First-principles data

## CoNi8 in I4/mmm, No. 139
PBEsol results
elastic constant C13: 186.5 GPa
elastic constant C33: 326.6 GPa
elastic constant C44: 159.0 GPa
largest spin moment on one atom: 1.808 μB
Poisson's ratio (Hill average): 0.289
longitudinal speed of sound in a polycrystal: 6.410 km/s